According to rev-vdW-DF2, detachment of CH3 from surface-bound W(CH3), with both CH3 and W staying adsorbed, on W(110) has a r(W···C) of the scissile bond in the transition structure of 2.70 angstrom, an imaginary frequency of the transition state (magnitude, rigid slab) of 161 cm⁻¹, a Q_ads^TS (Bader, net) of -0.49 e and a zero-point energy contribution to the forward activation barrier of 0.00 eV.